Simulation summary

4H-SiC [P63mc], As on C's site, 4H polytype, hexagonal (h) C site, charge +1, no free-carrier scattering, 1e20 defects/cm³, averaged over directions | PBEsol (partly with r2SCAN force constants) + T-matrix and Boltzmann transport (remark: the same calculation in r2SCAN missed its lab check on dopants that give free carriers; the defect's scattering is probably a little low) | lattice thermal conductivity at 200 K: 284 W/(m K) | lattice thermal conductivity at 400 K: 128 W/(m K) | lattice thermal conductivity at 600 K: 87.6 W/(m K)